[r2SCAN+rVV10] BaGeI₄ (space group P2/c, No. 13): V/N = 41.0 A^3/atom
[a calculation of effective masses (r2SCAN on HSE06+D3's structure, without spin-orbit coupling)] CuSe₂Br (space group P2₁/c, No. 14): direction-averaged hole mass = 1.57 m₀, electron effective mass for density of states calculations = 3.56 m₀, smallest principal value of the conduction-band effective mass tensor = 1.35 m₀, electron effective mass in the heaviest direction = 5.17 m₀, energy separation to the next conduction band at the CBM = 0.77 eV, hole DOS mass = 2.71 m₀
[r2SCAN, from the optical spectrum] LuAgPb (space group F-43m, No. 216), wavelength: 633, thickness: 10: free-carrier plasma energy = 1.77 eV
[r²SCAN] K₅Na₅Ga₂O₈ (space group Pmc2₁, No. 26): theoretical E_gap = 3.17 eV
[r²SCAN] rock-salt ZrB: theoretical E_gap = 0.00 eV; vs lab value: band gap = 0 eV (cubic, a metal, no gap)
[r²SCAN] Ra₂MgF₆ (space group P-3m1, No. 164): crystal density = 7.12 g/cc, energy relative to competing phases = -3 meV atom⁻¹, cohesion energy = 5.11 eV/atom
[r²SCAN] Zr₅Ga₄ (space group P6₃/mcm, No. 193): E_f = -0.61 eV/atom
[perturbation theory (r2SCAN)] NaScS₂ (space group I4₁/amd, No. 141), temperature: 300, bands: hse06, carriers: holes, doping: 19: high-frequency dielectric constant ε∞ used in the AMSET calculation = 6.2
[GGA-PBEsol] Sc₄H₇ (space group P-43m, No. 215): ρph(300 K) along the most conductive axis = 18.74 μΩ·cm, ratio of the largest to the smallest principal resistivity = 1.00, electron-phonon resistivity at 77 K in the Ziman approximation = 1.71 μΩ·cm, temperature coefficient of the phonon-limited resistivity at room temperature = 0.42 % per K, Drude transport lifetime τtr at room temperature = 26.0 fs, DFT-PBEsol intraband plasma frequency = 3.17 eV
[a calculation of effective masses (r2SCAN on HSE06+D3's structure, without spin-orbit coupling)] ZrSe₂S (space group P2₁/m, No. 11): smallest principal value of the conduction-band effective mass tensor = 0.11 m₀, electron effective mass in the heaviest direction = 4.58 m₀, electron effective mass for density of states calculations = 0.94 m₀, energy separation to the next conduction band at the CBM = 0.40 eV, closest approach in energy of the next band to the lowest conduction band in the vicinity of the CBM = 0.16 eV, direction-averaged hole mass = 1.15 m₀
[r²SCAN] Li2RuSi (space group F-43m): E_f = -0.33 eV/atom
[optB86b-vdW] YSBr (space group Pmmn, No. 59): crystal density = 3.84 g/cc, energy relative to competing phases = 3 meV atom⁻¹; vs lab value: density = 3.79 g/cm³ (FeOCl type, X-ray density)
[the Bethe-Salpeter equation (on r2SCAN's bands)] BaSiS3 (space group P-1): lowest singlet exciton binding energy from the Bethe–Salpeter equation = 0.603 eV, offset above S1 of the lowest singlet exciton that is not optically dark = 44 meV, E(S1) − E(T1) = 190.0 meV
[the Bethe-Salpeter equation (on r2SCAN's bands)] anti-CdCl2-type Cs₂O: lowest singlet exciton binding energy from the Bethe–Salpeter equation = 0.358 eV, first bright exciton energy above S1 = 0.000 meV, total oscillator strength density of the lowest-lying bright exciton = 0.76 per nm³, E(S1) − E(T1) = 15.8 meV
[r2SCAN+rVV10] Li3CuS2 (space group Ibam): V/N = 15.8 A^3/atom
[r2SCAN+rVV10] K4Hf3Se14 (space group C2/c): V/N = 29.6 A^3/atom